Calculated properties

* Hf3SSeTe4 (space group P3m1), V_Hf^{×} (next to 3 S), supercell of 36 atoms: rVV10 (remark: doubtful: the cell, or its vacuum, may be too small for this result) average DOS within approximately ±0.4 eV of the Fermi level 0.268 states/eV per atom
* AgCu4Sn intermetallic (space group F-43m), V_Cu^{×}, supercell size: 24 atoms, reference: pure elements: PBEsol E_f 0.9 eV
* Mg3Y3Cu2Ga (space group P-62m), Li substituting for Mg, 1 in 9: r2SCAN a 7.593 Å, lattice constant c 3.907 Å, average bond length at the dopant site (12 nearest neighbors) 3.127 Å, atomic volume change ΔΩ/Ω_0 -0.753 %
* PtAgCu2 (space group R-3m): r2SCAN cell volume per atom 14 Å^3/atom